First-principles data

Task: estimate the mBEEF result for monoclinic KRbI2O6 (space group Pm) (remark: doubtful: the cell and its end members may not have kept one structure).
Answer: energy of mixing from RbIO3 and KIO3 in the Pmn21 structure 1.690 meV/atom